Calculated properties

Crystal & Space group & System & expt. & Method & Remark & Result \\
\hline
Se$_6$TiZr$_2$ & - & neutral vacant Ti site (VTi) in a sheet, 36-atom supercell & - & DFT (LDA) & doubtful: the moment doesn't fit the electron count, so bands are partly filled on this k-mesh & net μ$_{spin}$ per cell 1.5 Bohr magnetons; largest local spin magnetic moment μ$_{spin}$ 0.091 Bohr magnetons \\
Cu2Sb-type MnAlGe & P4/nmm & neutral Mn-on-Al antisite, 24-atom cell & - & DFT-PBEsol & - & density of electronic states g(E) within roughly 0.4 eV on either side of the Fermi level 0.578 states/eV per atom; spin polarisation near the Fermi level -25.61 %; net μ$_{spin}$ per cell 17.04 Bohr magnetons; largest local spin magnetic moment μ$_{spin}$ 2.814 Bohr magnetons \\
C$_2$GeSi$_3$(110) & C222$_1$ & d$_{slab}$ = 4.5 Å & - & DFT-PBEsol & - & electron affinity χ 4.22 eV \\
Be$_2$Si$_2$TaY & P$\bar{3}$m1 & Lu substitutional on Y (LuY), 1 in every 4 substituted & - & PW91 & - & density of electronic states g(E) within roughly 0.4 eV on either side of the Fermi level 0.213 states/eV per atom \\
FeMnNi$_5$Pd & Amm2 & - & - & DFT-PBEsol & - & net magnetization 1.22 Bohr magnetons per atom \\
MoSeTe & P$\bar{3}$m1 & nanosheet, 2-layer & - & PBE+D3(BJ) & - & energy of cleavage 0.56 J m-2 \\
zirconium monophosphide & Fm$\bar{3}$m & neutral vacant P site (VP), 32-site supercell, μ_P at the P-rich limit & - & MACE-MPA-0 (machine-learned potential) & - & E$_{form}$ 2.57 eV \\
tetragonal tungsten disilicide & I4/mmm & - & formation enthalpy = -22.168 kcal/mol (298 K) & DFT (LDA) & doubtful: it includes the strain energy of another functional's geometry & ΔH$_f$ -0.43 eV per atom \\
AuAl & - & (100) film, about 13 Å thick, with Pb for the outermost Al & - & DFT-PBE & - & electron work function 3.98 eV \\
ZnScAlO4 & Imma & - & - & DFT-HSE06 & - & calculated band gap 5.19 eV \\
MoSe$_4$Ta & P$\bar{6}$m2 & neutral vacant Se site (VSe) (next to 3 Ta), pure-element reservoirs, 24-atom supercell & - & PET-OMAD-S (machine-learned potential) & doubtful: it includes the strain energy of another functional's geometry & E$_{form}$ 2.89 eV \\
Ge$_3$O$_8$Si & P$\bar{4}$m2 & - & - & DFT-PBEsol & - & volume per atom 19.8 A^3/atom \\
Al$_4$CuNiW$_2$ & P4/mmm & Nb substitutional on W (NbW) (next to 8 Al and 4 Cu), dopant: Nb, 12.5% & - & DFT-PBEsol & - & density of electronic states g(E) within roughly 0.4 eV on either side of the Fermi level 0.770 states/eV per atom \\
AlNbRu$_2$ & Fm$\bar{3}$m & neutral vacant Nb site (VNb), pure-element reservoirs, 32-atom supercell & - & DFT (LDA) & - & E$_{form}$ 4.63 eV \\
InBi & - & (100) film, about 10 Å thick & - & PBEsol+D3(BJ) & - & density of electronic states g(E) within roughly 0.2 eV on either side of the Fermi level 0.397 states/eV per atom \\
AlInMg$_2$O$_{10}$P$_2$ & P2$_1$ & - & - & DFT-PBE & doubtful: it includes the strain energy of another functional's geometry & ΔE$_{mix}$ vs. P21/c MgAlPO$_5$ and P21/c MgInPO$_5$ 13.43 meV per atom \\
spinel cadmium gallate & Fd$\bar{3}$m & neutral vacant Cd site (VCd), pure-element reservoirs, 28-atom supercell & - & DFT-PBEsol & - & E$_{form}$ 5.47 eV \\
NiAs-type chromium monotelluride & P6$_3$/mmc & - & saturation moment per atom = 1.2 μB (hexagonal pyrrhotite structure, 0 K) & DFT-PBEsol & - & net magnetization 1.71 Bohr magnetons per atom \\
δ′-LiAl3 & Pm-3m & (311) surface, 12.1 Å film & - & PBE+D3(BJ) & doubtful: it includes the strain energy of another functional's geometry & surface formation energy 1.30 J m-2 \\
InNZr$_2$ & P6$_3$/mmc & Zn substitutional on In (ZnIn), 1 in every 8 substituted & - & DFT-PBEsol & - & lattice parameter a 3.266 Å; length of lattice vector c 14.68 Å; mean distance between the dopant and its 12 nearest neighbours 3.158 Å; relative variation of the volume per atom -0.665 % \\
AlAuGa(110) & F$\bar{4}$3m & d$_{slab}$ = 10.8 Å & - & DFT-PBE & - & electron work function 4.46 eV \\
GeSi9 & R3m & neutral Si vacancy (site 6 of 9), 40-atom cell & - & DFT-PBEsol & - & mean outward displacement of first-shell atoms from the defect site -0.348 Å; maximum displacement of a host atom from its unrelaxed position 0.742 Å \\
cobalt(110) & Fm$\bar{3}$m & d$_{slab}$ = 3.7 Å & Co (Fm-3m): mean surface energy = 2.282 J/m² (high temperature, near melting point) & PET-OMat-S (machine-learned potential) & - & surface formation energy 2.51 J m-2 \\
2H-niobium disulfide & P6$_3$/mmc & neutral N in an interstitial position (N$_{i}$), 24-atom supercell & - & rSCAN & doubtful & density of electronic states g(E) within roughly 0.4 eV on either side of the Fermi level 0.441 states/eV per atom \\